Calculated properties

When trigonal Sr3Mn2MoO9 (#164) is calculated with HSE06, the calculated bandgap Eg for a single spin orientation is 3.02 eV.
We ran r²SCAN on monoclinic Ba2Pd6SbTe (#12) and found that its Sb quadrupolar coupling constant CQ (absolute value) is 75.5 MHz, its highest nuclear quadrupole resonance frequency of antimony is 22.0 MHz, its zz component of the Te electric-field-gradient tensor in its principal axis system is 17.1 ×10²¹ V/m² and its (Vxx − Vyy)/Vzz at the Te site is 0.65.
We ran r²SCAN on triclinic Ba8Cu8O19 (#1) and found that its Ba 5d partial density of states at the Fermi level per eV per Ba atom is 0.019, its Cu 3d partial density of states at the Fermi level per eV per Cu atom is 0.27 and its O 2p partial density of states at the Fermi level per eV per O atom is 0.15.
We ran r²SCAN on NdFeSi (P4/nmm) (remark: metallic, and in good metals electrons carry most of the heat) and found that its K/G is 2.01, its longitudinal sound velocity is 4.51 km s⁻¹, its transverse wave speed cT is 2.46 km s⁻¹, its mean sound speed is 2.75 km s⁻¹, its TD is 303 K and its lower limit of lattice thermal conductivity is 0.72 W m-1 K-1.